Q: What does r2SCAN give for Al2 N1 P1 in R3m, no. 160 (-0.75% biaxial strain parallel to (0001))?
A: The theoretical electronic band gap is 0.00 eV.